formula  space group  functional  remark  intrinsic Seebeck coefficient at room temperature [μV K⁻¹]  intrinsic Seebeck coefficient at 600 K [μV K⁻¹]  intrinsic Seebeck coefficient at 900 K [μV K⁻¹]
AgBi3S5  C2/m  r2SCAN + spin-orbit coupling  The undoped crystal's own electrons and holes change the coefficient by 10 μV/K or more up to 10¹⁹ per cm³ at 600 K and up to 10²⁰ at 900 K, and the second set's often at heavier doping and lower temperature too. Those values, of which some even have their sign reversed, hang on the gap, and on giving electrons and holes the same relaxation time. r2SCAN usually makes a gap too narrow. HSE06 gives these bands a gap of 0.64 eV  -172  -92  -65